Computed values

HSE06+D3(BJ) run on In3GaSe4 (Pmm2) finished: calculated widest gap near the Fermi level = 1.323 eV, calculated gap between filled and empty levels = 1.323 eV
CAM-B3LYP run on nickelous oxide (NiO) (R-3m) finished: largest spin moment on one atom = 1.703 μB [experimental value: ordered moment = 1.8 μB (NaCl type, rhombohedrally distorted, for Ni)]
optB88-vdW run on Mg2PtPd3 (Cmmm), (100) surface, 4.0 Å film (remark: doubtful: it includes the strain energy of another functional's geometry) finished: surface energy = 1.58 J/m²
r²SCAN run on H4FeO2Br2 (C2/m) (remark: doubtful: the run may have ended in a false, metastable or unconverged electronic or spin state) finished: calculated widest gap near the Fermi level = 1.012 eV, calculated gap between filled and empty levels = 0.739 eV
HISS run on A15 triniobium germanide finished: density of states within about 0.4 eV of the Fermi level = 0.848 states/eV per atom
r²SCAN run on AgH3NBr (P21/m), (010) surface, 5.9 Å film finished: electron affinity = 2.36 eV
HSE06 run on FeCoNi4S8 (I-4m2), N substituting for S (next to 1 Co and 3 Ni), 1 in 16 finished: substitution energy = 2.76 eV
PBEsol run on Rh-Pd-Ni-Al compound RhPdNiAl (F-43m), neutral Ni-on-Pd antisite (Ni_Pd), 32-atom cell, from the pure elements finished: formation energy = 0.48 eV
r2SCAN+rVV10 run on orthorhombic silicon(IV) sulfide, Bi atom occupying a Si lattice site (Bi_Si), 1 in 16 finished: lattice constant a = 5.405 Å, lattice constant b = 9.853 Å, lattice constant c = 5.597 Å, mean distance from the doped site to its 4 nearest neighbours = 2.587 Å, change in volume per atom = 1.949 %
r²SCAN run on Fe5Ni3B4 (Amm2), neutral Fe vacancy (site 4 of 4), 36-atom cell finished: density of states within about 0.4 eV of the Fermi level = 0.508 states/eV per atom, spin polarisation near the Fermi level = -47.64 %, net spin moment of the cell = 36.34 μB, largest spin moment on one atom = 2.833 μB
PBEsol run on SnPb7S2Se4Te2 (I4/mmm) finished: formation energy = -0.45 eV per atom
PBEsol run on TaSn2 (Fddd), (100) surface, 7.0 Å film finished: density of states within about 0.2 eV of the Fermi level = 0.759 states/eV per atom